rev-vdW-DF2 predicts that B(ads) on Mo(110) predosed with O to 8.0 atoms per nm² (slab cell with a surface area of 1.12 nm²) has a minimum bond length from adsorbed-species boron to surface molybdenum of 2.04 Å.